{"compound": "Ga in place of one Si atom 4.5 Å below the Si-terminated hexagonal MoSi2(10-11) surface", "method": "rev-vdW-DF2", "height of Ga above the clean surface's top atoms [Å]": -4.53, "displacement of Ga from the lattice site [Å]": 0.01, "distance from Ga to the nearest Si [Å]": 2.57, "distance from Ga to the nearest Mo [Å]": 2.61, "Bader charge of Ga [e]": 0.06, "largest displacement of a host atom [Å]": 0.07}